{"formula": "Al2CO", "sg": "I-42d, #122", "xc": "DFT-r2SCAN", "powder d [pm/V]": 1.11, "largest d with pump and harmonic polarised alike [pm/V]": 1.52, "Miller ratio [pm/V]": 0.016}
{"formula": "AgCuAl2Se4", "sg": "I-42m", "xc": "DFT-r2SCAN", "powder d [pm/V]": 3.76, "largest d with pump and harmonic polarised alike [pm/V]": 5.13, "Miller ratio [pm/V]": 0.021}
{"formula": "SnHfO4", "sg": "I-4m2, #119", "xc": "DFT-r2SCAN", "powder d [pm/V]": 0.10, "largest d with pump and harmonic polarised alike [pm/V]": 0.13, "Miller ratio [pm/V]": 0.004}
{"formula": "Al2CaO4", "sg": "P2_1, #4", "xc": "DFT-r2SCAN", "powder d [pm/V]": 0.12, "largest d with pump and harmonic polarised alike [pm/V]": 0.21, "Miller ratio [pm/V]": 0.022}
{"formula": "SiNF", "sg": "Pmn2_1, #31", "xc": "DFT-r2SCAN", "powder d [pm/V]": 0.59, "largest d with pump and harmonic polarised alike [pm/V]": 0.93, "Miller ratio [pm/V]": 0.092}
{"formula": "Ba2GeTe2F2", "sg": "P-4m2, #115", "xc": "DFT-r2SCAN", "powder d [pm/V]": 0.63, "largest d with pump and harmonic polarised alike [pm/V]": 0.86, "Miller ratio [pm/V]": 0.004}
{"formula": "Al2MgO4", "sg": "P3m1, #156", "xc": "DFT-r2SCAN", "powder d [pm/V]": 0.11, "largest d with pump and harmonic polarised alike [pm/V]": 0.15, "Miller ratio [pm/V]": 0.015}
{"formula": "BiNa3O3", "sg": "I-43m, #217", "xc": "DFT-r2SCAN", "powder d [pm/V]": 0.05, "largest d with pump and harmonic polarised alike [pm/V]": 0.07, "Miller ratio [pm/V]": 0.004}
{"formula": "K2ZnSi2O6", "sg": "C2221", "xc": "DFT-r2SCAN", "powder d [pm/V]": 0.05, "largest d with pump and harmonic polarised alike [pm/V]": 0.06, "Miller ratio [pm/V]": 0.012}
{"formula": "ordered In0.5Ga0.5N", "sg": "I-42d, #122", "xc": "DFT-r2SCAN", "powder d [pm/V]": 0.72, "largest d with pump and harmonic polarised alike [pm/V]": 0.99, "Miller ratio [pm/V]": 0.003}